Calculated properties

| Crystal | Symmetry | Method | Result |
|---|---|---|---|
| ZrTi₂GaC | P4/mmm | r2SCAN meta-GGA | bare conduction-electron plasma energy Ep 3.01 eV; lowest plasmon frequency 16.90 eV; total solar absorptance of an opaque surface 51 %; luminous transmittance T_lum for a 10 nm thin film 18 %; energy width ΔE of the hyperbolic window 0.00 eV; interband ε2 averaged over 800–2500 nm 19 |
| ZnNiF6 | R-3 | r2SCAN+U | Vzz(Zn) -0.84 ×10²¹ V/m²; asymmetry parameter η of the Zn EFG tensor 0.00; magnitude of CQ(Zn) 2.49 MHz; highest Zn NQR frequency 0.748 MHz; Vzz(Ni) 0.166 ×10²¹ V/m²; asymmetry parameter η of the Ni EFG tensor 0.00 |
| ThP2O7 | Pa-3 | r2SCAN shifted to the HSE06 gap | energy at which direct absorption first reaches 10 per micrometre 7.68 eV; direct absorption coefficient at 589 nm 0.00 per μm; η_max of an ideal 0.5 μm thick solar cell (direct transitions only) 0.0 % |
| Cu₄MnSe₄ | I4̄2m | r2SCAN meta-GGA | enthalpy of formation -0.34 eV per atom |
| TlSnSe₃ | P1̄ | r2SCAN+rVV10 | electron occupation of the 6s subshell per thallium atom 1.9; occupied Tl 6s band center relative to the valence band maximum -4.41 eV; electron occupation of the 6p subshell per thallium atom 0.9; electron occupation of the 5s subshell per tin atom 1.3; occupied Sn 5s band center relative to the valence band maximum -7.85 eV; electron occupation of the 5p subshell per tin atom 2.1 |
| C₂₀H₁₆Cl₆N₄O₄ | P1̄ | HSE06 hybrid DFT | calculated band-gap energy 1.51 eV |
| In₈Ga | I4/mmm | r2SCAN meta-GGA | Vzz(Ga) 0.91 ×10²¹ V/m²; asymmetry parameter η of the Ga EFG tensor 0.00; magnitude of CQ(Ga) 3.76 MHz; highest Ga NQR frequency 1.88 MHz |
| Ca₃Au₄Ge₄ | Immm | r2SCAN meta-GGA | DOS at EF with SOC 0.41 per eV per atom |
| Zn2AlTe4 | P-42m | r2SCAN+rVV10 | ε1 at 633 nm 4.2; imaginary part of the relative permittivity at 633 nm 0.52 |
| Y5Ag | P4/mmm | r2SCAN meta-GGA | calculated band-gap energy 0.00 eV |
| Rb₂AlBr₅ | I4mm | r2SCAN+rVV10 | CBM effective mass 0.50 m_e |
| SnReO₄Cl | Pmn2₁ | r2SCAN+rVV10 shifted to the HSE06 gap | energy at which direct absorption first reaches 1 per micrometre 3.61 eV; calculated onset energy in excess of the band gap Eg 0.00 eV; energy at which direct absorption first reaches 10 per micrometre 3.66 eV; direct absorption coefficient at 589 nm 0.00 per μm; η_max of an ideal 0.5 μm thick solar cell (direct transitions only) 0.8 % |
| NaBaHgAs | F4̄3m | r2SCAN+rVV10 shifted to the HSE06 gap | direct absorption coefficient at 589 nm 46 per μm; η_max of an ideal 0.5 μm thick solar cell (direct transitions only) 25.0 % |
| Ba₄SrGa₅Sn | P6̄m2 | r2SCAN meta-GGA | average Ba Bader charge 1.09 e; average Sr Bader charge 1.30 e; average Ga Bader charge -0.68 e; average Sn Bader charge -2.28 e |
| Ca2Pt4Ga3Bi | P-4m2 | r2SCAN meta-GGA | electron occupation of the 6s subshell per bismuth atom 1.7; Bi 6s-band center vs. EF (occupied states) -11.47 eV; electron occupation of the 6p subshell per bismuth atom 3.3; Bi 6p-band center vs. EF (occupied states) -4.10 eV |
| TlYVCl6 | P-31c | HSE06 hybrid DFT | calculated band-gap energy 4.01 eV |